Formula  Symmetry  System  Method  Remark  Result
hydroxylated wurtzite ZnO(0001), with 5.6 bridging OH per nm²  -  reaction O-SnMe(NMe2)2* + H2O → O-SnMe(NMe2)(OH)* + HNMe2 (co-reactant's ligand exchange; following O-H* + SnMe(NMe2)3 → O-SnMe(NMe2)2* + HNMe2; the grafted Sn is bonded to one O and one OH of the surface), 1.08 nm² cell  r2SCAN+rVV10  this method missed its lab check on barriers; a barrierless path may exist; a higher saddle may lie on the way; the polar slab has an unscreened field; the reference surface relaxed to a lower form; the surface rearranged as it relaxed  activation barrier (from an intermediate) 1.15 eV; transition-state energy (relative to the separated reactants) -0.61 eV; reverse barrier (from an intermediate) 0.83 eV
Al4Sb3As  P-43m  I on As's site, an ordered alloy  r2SCAN+rVV10  -  Bader charge of the I atom (defect charge +2) -0.79 e; Bader charge of the I atom (defect charge +1) -0.79 e; Bader charge of the I atom (defect charge 0) -0.80 e
V_O defect in the vicinity of the interface between Al2O3 and the Ga-terminated (001) surface of GaAs  -  0.1 Å into the amorphous Al2O3 from interface 1, the upper cation-terminated (001) face of GaAs against Al2O3  HISS  one site in one model; one charge is only metastable; the glass itself may hold the carrier; includes a wider rearrangement of the stack; the same calculation in HSE06 missed its lab check  transition level above valence band of GaAs (0/-1) 2.53 eV; transition level above valence band of GaAs (0/-2) 2.10 eV
wurtzite GaN  P63mc  Be on Ga's site next to interstitial Li, charge 0, atom: N with 1 Be at 1.70 Å and 3 Ga at 1.94 to 1.95 Å, 1.7 Å from the defect  r2SCAN ΔSCF  such values missed their lab check  core-level N 1s binding-energy shift (relative to the perfect crystal) -0.34 eV; initial-state part of the N 1s shift (relative to the perfect crystal) -0.46 eV; final-state (screening) part of the N 1s shift (relative to the perfect crystal) 0.12 eV